Q: What does r²SCAN with HSE06 band edges give for erbium on the arsenic site in orthorhombic Al2Ga2As2O9 (Pbam, no. 55) (in the growth limit that most favours this defect)?
A: The formation energy with Fermi level at valence band top (charge +1) is 0.35 eV, the formation energy with Fermi level at valence band top (charge 0) is 1.23 eV, the formation energy with Fermi level at valence band top (charge -1) is 5.72 eV and the formation energy with Fermi level at valence band top (charge -2) is 9.74 eV.

Task: estimate the r²SCAN with HSE06 band edges result for Al on Zn's site in Zn2GaPN4 (I-4) (site 2a at 0 0 0, in equilibrium with the phases into which the crystal would decompose).
Answer: formation energy with Fermi level at valence band top (charge +1) -1.96 eV and formation energy with Fermi level at valence band top (charge 0) 1.88 eV

Task: estimate the r²SCAN with HSE06 band edges result for a hydrogen interstitial in hexagonal BaZnCO3F2 (P6_3/m, no. 176) (in the growth limit that most favours this defect).
Answer: formation energy with Fermi level at valence band top (charge +1) -2.05 eV and formation energy with Fermi level at valence band top (charge -1) 7.37 eV

Task: estimate the r²SCAN+rVV10 with HSE06 band edges result for N on Te's site in HgCdTe2 (P-4m2) (in the growth that favours it most).
Answer: formation energy with Fermi level at valence band top (charge +1) 4.47 eV, formation energy with Fermi level at valence band top (charge 0) 4.16 eV and formation energy with Fermi level at valence band top (charge -1) 4.18 eV